| compound | space group | case | theory | remark | highest zone-center phonon frequency [cm-1] |
|---|---|---|---|---|---|
| tetragonal Nb₃Pd₂ | I4/mmm | +3% (001) biaxial strain, out-of-plane dimension fixed | DFT-PBEsol | without LO-TO splitting | 217 |
| Li2InAlS2Se2 | C2 | - | DFT (r2SCAN) | without LO-TO splitting | 427 |
| monoclinic RbK₃N₄F₂ | Cm | at 15 gigapascals | DFT (r2SCAN) | without LO-TO splitting | 1998 |
| orthorhombic Zn₇S₃Te₄ | Imm2 | applied [001]–[100] shear of +4.5% | hybrid DFT (HSE06) | without LO-TO splitting | 320 |
| trigonal AlB₂N₃ | P3m1 | - | DFT (r2SCAN) | without LO-TO splitting | 1176 |
| Sr2Ca2As2S | I4/mmm | - | hybrid DFT (HSE06) | without LO-TO splitting | 447 |
| rhombohedral Ga₄AlBN₆ | R3 | - | PET-OMAD-S (machine-learned potential) | without LO-TO splitting | 783 |
| tetragonal CuAl₄Si | I4₁/amd | - | DFT-PBEsol | without LO-TO splitting | 356 |
| trigonal rubidium hexachloroplumbate | P3̄m1 | - | hybrid DFT (HSE06) | without LO-TO splitting | 280 |
| Z-phase TaCrN | P4/nmm | +1.5% (001) biaxial strain, out-of-plane dimension fixed | DFT-PBEsol | without LO-TO splitting | 579 |
| hexagonal Ti₄In₃ | P6/mmm | - | DFT (r2SCAN) | without LO-TO splitting | 289 |
| monoclinic MgHgZnCdTe₄ | Cm | biaxial ε∥ = -2%, (010) plane | SevenNet-l3i5 (machine-learned potential) | without LO-TO splitting | 232 |
| orthorhombic Ru₂AgCu₃ | Amm2 | at 3 gigapascals | DFT-PBEsol | without LO-TO splitting | 247 |
| hexagonal GaBNAs | P6̄m2 | at 1 gigapascals | rev-vdW-DF2 | without LO-TO splitting | 914 |
| tetragonal Ba₃In₂O₆ | I4/mmm | - | HSE12 | without LO-TO splitting | 585 |
| tetragonal CeCuOS | P4/nmm | - | DFT-PBEsol | without LO-TO splitting | 472 |
| trigonal Hg₄Zn₂S₃Se₃ | P3m1 | biaxial ε∥ = -2.25%, (0001) plane | PET-OMAD-S (machine-learned potential) | without LO-TO splitting | 321 |
| monoclinic In₄TeSe₂S | Pm | - | r2SCAN+D3(BJ) | without LO-TO splitting | 285 |
| orthorhombic Ta₃W₂Nb | Cmm2 | - | MACE-MPA-0 (machine-learned potential) | without LO-TO splitting | 179 |
| RbK2LaBr6 | R3 | - | DFT (r2SCAN) | without LO-TO splitting | 159 |
| CsCl-type PdAl | - | biaxial ε∥ = +1.2%, (001) plane | hybrid DFT (HSE06) | doubtful: the k-mesh, or the interpolation on it, may be too coarse; without LO-TO splitting | 222 |
| monoclinic Mg₈SeSTe₆ | Pm | - | PET-MAD-S 1.6+D3(BJ) (machine-learned potential) | without LO-TO splitting | 328 |
| Ca2Au2PSb | P3m1 | at 4 GPa | DFT (r2SCAN) | without LO-TO splitting | 229 |
| Sr5Se4Te | Immm | on the lattice of Ba5Se4Te | hybrid DFT (HSE06) | without LO-TO splitting | 150 |